Calculated properties

Formula, Space group, Case, Method, Remark, Calculated lowest direct band-gap energy E_dir [eV]
MgCd2SSe2(010) surface, "Cmc21, No. 36", 7.3 Å thick film, PBEsol+D3, -, 1.834
Ag2SnSe3, Cmc21, -, LDA, doubtful: the gap is so narrow that the bands may be crossed or inverted, 0.037